A surface Ru atom (bonded to 6 Al and 4 Ru, and to Mo of the adsorbate; level with the adsorbate-free surface's top heavy atom) beside reacted MoOCl4 (split into Cl3MoO (on Al and Ru) and Cl (on Al and Ru)) on bare RuAl(110) (coverage 1.00 per nm²) was studied in PBEsol ΔSCF on r²SCAN+rVV10 geometries (remark: its lab check passed, but had no case like this; other products may be lower), where its Ru 3d5/2 BE shift from the substrate signal equals 0.57 eV.